Simulation summary

crystal; system; method; remark; result
interstitial C near the interface of Al2O3 on 4H-SiC(0001); 0.5 Å into the amorphous Al2O3 from interface 2, the C face, (000-1), of 4H-SiC against Al2O3, bonded to 1 C + 3 Si at charge +2, bonded to 2 Al + 1 C + 1 Si at charge -4; HSE06; "one site in one model; one charge is only metastable; the glass itself may hold the carrier; includes a wider rearrangement of the stack; involves a charge that breaks a bond of the interface's own; the defect moves or rebonds away from this site; not converged with the cell's size; this method missed its lab check; includes rebonding"; "vertical -4 → -3 trap level referenced to the VBM of 4H-SiC 2.04 eV; E_relax after vertical transition (-4 → -3) 1.03 eV; configuration coordinate displacement ΔQ for the -3/-4 transition 13.6 amu^½ Å"
V_C near the SiO2/4H-SiC(1-100) interface; 4H-SiC region, 2.1 Å from interface no. 2, 4 Si in the site's first coordination shell; HSE06; "one site in one model; the defect moves or rebonds away from this site; this method missed its lab check; includes rebonding"; "vertical +2 → +1 trap level referenced to the VBM of 4H-SiC 2.50 eV; E_relax after vertical transition (+2 → +1) 0.83 eV; vertical +1 → +2 trap level referenced to the VBM of 4H-SiC 0.78 eV; E_relax after vertical transition (+1 → +2) 0.88 eV; configuration coordinate displacement ΔQ for the +2/+1 transition 4.3 amu^½ Å"